{"formula": "TlNiO3(100)", "sg": "No. 62", "case": "8.0 Å film", "xc": "DFT (r2SCAN)", "average nearest-neighbor distance ⟨dNN⟩ [Å]": 1.956, "film thickness measured between the outermost atomic centers [Å]": 7.210, "shortest nearest-neighbor distance [Å]": 1.838}
{"formula": "IrCu3(11-20)", "sg": "No. 166", "case": "6.5 Å film", "xc": "DFT-LDA", "density of states within about 0.2 eV of the Fermi energy [states/eV per atom]": 0.825}
{"formula": "Y3Au2Ag3", "sg": "No. 157", "xc": "mBEEF", "density of states within about 0.4 eV of the Fermi energy [states/eV per atom]": 0.594}
{"formula": "Sc3FeC4", "sg": "Immm", "xc": "DFT (r2SCAN)", "density of states within about 0.2 eV of the Fermi energy [states/eV per atom]": 0.309, "spin polarization P close to the Fermi level [%]": -23.90, "max. atomic spin moment ms [Bohr magnetons]": 1.921}